Computed values

formula & space group & system & theory & remark & result \\
\hline
Cu & Fm-3m, no. 225 & randomly distributed substitutional As on Cu sites, N_defects/N_sites = 2.9/100, static ions, directional average & r²SCAN + Kubo-Greenwood on PBEsol geometries & - & residual (zero-temperature) resistivity 15.2 μΩ cm; specific residual resistivity of the defects ρ0/c 5.3 μΩ cm per % of sites \\
Mo & Im-3m, no. 229 & randomly distributed substitutional Mg on Mo sites, N_defects/N_sites = 6.0/100, static ions, directional average & r²SCAN + Kubo-Greenwood on PBEsol geometries & - & residual (zero-temperature) resistivity 33.5 μΩ cm; specific residual resistivity of the defects ρ0/c 5.6 μΩ cm per % of sites \\
amorphous Ru54Mo36N10 & - & melt-quenched, atoms at rest & PBEsol + Kubo-Greenwood & the same calculation in r2SCAN missed its lab check on glasses; a learned potential made the glass & ρ(T → 0) 112 μΩ cm \\
RuAl & Pm-3m & randomly placed P atoms on Al sites, 11.8 per 100 lattice sites, or 24% of the Al sites, atoms at rest, averaged over directions & LDA + Kubo-Greenwood on PBEsol geometries & - & residual (zero-temperature) resistivity 20.2 μΩ cm; specific residual resistivity of the defects ρ0/c 1.7 μΩ cm per % of sites \\
Ru30Ta45N25 in the amorphous state & - & melt-quenched, static structure & LDA + Kubo-Greenwood on PBEsol geometries & the same calculation in r2SCAN missed its lab check on glasses; a learned potential made the glass & ρ(T → 0) 186 μΩ cm \\
CoSi2 & Fm-3m, no. 225 & carbon atoms inserted at random interstitial positions, c = 5.8/100 per lattice site, initialized at the position found in a DFT site search, static ions, averaged over current directions & r²SCAN + Kubo-Greenwood on PBEsol geometries & not checked against measurements; the interstitials may not be on their most stable site; another site could change it twofold or more & residual (zero-temperature) resistivity 57.8 μΩ cm; specific residual resistivity of the defects ρ0/c 10 μΩ cm per % of sites \\
Ru2Al3 & I4/mmm, no. 139 & anti-site disordering, LRO parameter S = 0.00 (S = 1 ordered, S = 0 random), ferromagnetic starting moments, static lattice, direction-averaged, two-current model with spin channels in parallel & LDA + Kubo-Greenwood on PBEsol geometries & not checked against measurements; spin mixing could raise it; the lattice partly rebuilt itself on relaxing; a cell changed shape, which a film might not allow; relaxed without spin & residual (zero-temperature) resistivity 210 μΩ cm \\
amorphous Ru60Mo15N25 & - & melt-quenched, atoms at rest & PBEsol + Kubo-Greenwood & the same calculation in r2SCAN missed its lab check on glasses; a learned potential made the glass & ρ(T → 0) 132 μΩ cm \\
IrAl & Pm-3m, no. 221 & randomly distributed substitutional W on Ir sites, 6% of Ir sites, equivalent to 2.8 per 100 total lattice sites, no thermal vibrations, isotropic average & LDA + Kubo-Greenwood on PBEsol geometries & the extrapolation to zero broadening is over 20% unsure; spin-orbit coupling, which is left out, would probably raise it & residual (zero-temperature) resistivity 41.6 μΩ cm; specific residual resistivity of the defects ρ0/c 15 μΩ cm per % of sites \\
TiN & Fm-3m & randomly placed F atoms on N sites, 12.0 per 100 lattice sites, or 24% of the N sites, atoms at rest, averaged over directions & LDA + Kubo-Greenwood on PBEsol geometries & - & residual (zero-temperature) resistivity 110 μΩ cm; specific residual resistivity of the defects ρ0/c 9.2 μΩ cm per % of sites \\
Al3Sc & Pm-3m, no. 221 & randomly distributed substitutional In on Al sites, 33% of Al sites, equivalent to 25.0 per 100 total lattice sites, no thermal vibrations, isotropic average & r²SCAN + Kubo-Greenwood on PBEsol geometries & over 15% unsure, as the sampled cells differ & residual (zero-temperature) resistivity 12.7 μΩ cm; specific residual resistivity of the defects ρ0/c 0.51 μΩ cm per % of sites \\
Ni2Si & Pnma, no. 62 & randomly distributed substitutional F on Ni sites, 9% of Ni sites, equivalent to 6.2 per 100 total lattice sites, no thermal vibrations, isotropic average & LDA + Kubo-Greenwood on PBEsol geometries & many defects may have changed form on relaxing & residual (zero-temperature) resistivity 115 μΩ cm; specific residual resistivity of the defects ρ0/c 18 μΩ cm per % of sites \\
NiSi & Pnma, no. 62 & randomly distributed substitutional Cu on Ni sites, 6% of Ni sites, equivalent to 3.1 per 100 total lattice sites, no thermal vibrations, isotropic average & PBEsol + Kubo-Greenwood & the extrapolation to zero broadening is over 20% unsure; may be somewhat high, as the method gives the perfect crystal a resistivity too & residual (zero-temperature) resistivity 5.6 μΩ cm; specific residual resistivity of the defects ρ0/c 1.8 μΩ cm per % of sites \\
NiAl & Pm-3m, no. 221 & randomly distributed substitutional Mo on Ni sites, 24% of Ni sites, equivalent to 11.8 per 100 total lattice sites, no thermal vibrations, isotropic average & PBEsol + Kubo-Greenwood & - & residual (zero-temperature) resistivity 121 μΩ cm; specific residual resistivity of the defects ρ0/c 10 μΩ cm per % of sites \\
amorphous Ru35Ta65 & - & melt-quenched, atoms at rest & LDA + Kubo-Greenwood on PBEsol geometries & the same calculation in r2SCAN missed its lab check on glasses; a learned potential made the glass & ρ(T → 0) 126 μΩ cm \\
TiSi2 & Fddd, no. 70 & randomly distributed substitutional Ru on Ti sites, 36% of Ti sites, equivalent to 11.9 per 100 total lattice sites, no thermal vibrations, isotropic average & r²SCAN + Kubo-Greenwood on PBEsol geometries & the true value may be far higher, owing to localization & residual (zero-temperature) resistivity 343 μΩ cm; specific residual resistivity of the defects ρ0/c 29 μΩ cm per % of sites \\
Al & Fm-3m, no. 225 & randomly distributed substitutional Co on Al sites, 12.0 defects per 100 lattice sites, initialized ferromagnetically, no phonons, orientationally averaged, Mott two-current model without spin mixing & LDA + Kubo-Greenwood on PBEsol geometries & spin mixing could raise it & residual (zero-temperature) resistivity 40.9 μΩ cm; specific residual resistivity of the defects ρ0/c 3.4 μΩ cm per % of sites \\
Ru35Mo65 in the amorphous state & - & melt-quenched, static structure & LDA + Kubo-Greenwood on PBEsol geometries & the same calculation in r2SCAN missed its lab check on glasses; not fully relaxed; a learned potential made the glass & ρ(T → 0) 98.8 μΩ cm \\